Calculated properties

HSE06 at r2SCAN's lattice gives the boron-fluorine pair (BBe–FO) in wurtzite BeO (space group P63mc, #186) (charge state -1, C1 symmetry) a mean separation of the defect's boron atom from 2 neighbouring oxygen atoms of 1.533 angstrom and a mean separation of the defect's fluorine atom from 2 neighbouring beryllium atoms of 1.583 angstrom.